Calculated properties

Q: What does r2SCAN meta-GGA give for a neutral missing W atom (v_{W}) in tetragonal WPd5Cu4 [No. 123] (40-atom host supercell)?
A: The density of states within about 0.4 eV of the Fermi energy is 0.680 states/eV per atom.

Task: estimate the HSE06 hybrid DFT result for orthorhombic CoRuPt2Ni6Al6 [No. 44].
Answer: density of states within about 0.4 eV of the Fermi energy 0.303 states/eV per atom and ΔH_mix relative to CoPtNi3Al3 (Amm2) and RuPtNi3Al3 (Amm2) -2.937 meV/atom

Q: What does DFT-LDA give for orthorhombic Sr3Zn6Ga3Pb2Ge [No. 42]?
A: The density of states within about 0.4 eV of the Fermi energy is 0.274 states/eV per atom.

Task: estimate the N12 result for an Ag-for-Au substitution (Ag_{Au}) in tetragonal Y2AuZn [No. 123] (substitution level 1/8).
Answer: density of states within about 0.4 eV of the Fermi energy 0.762 states/eV per atom